{"formula": "Zn at the Σ5 symmetric tilt GB in bcc Mo with boundary plane (210) and tilt axis [001]", "case": "GB solute coverage = 1.13 atoms nm⁻²", "xc": "RPBE", "remark": "the same calculation in r2SCAN missed its lab check", "minimum segregation energy over all sites, relative to the most stable bulk Mo site (negative if bound) [eV]": -0.52}